DFT results

At the HSE06 level, Ar in an interstitial position (Ar_i) in ceria (cerium(IV) oxide) (remark: this charge state isn't settled) shows a distance from the Ar atom to its nearest neighbour, O (charge 0) of 2.51 Å and a distance from the Ar atom to its nearest neighbour, O (charge -1) of 2.52 Å.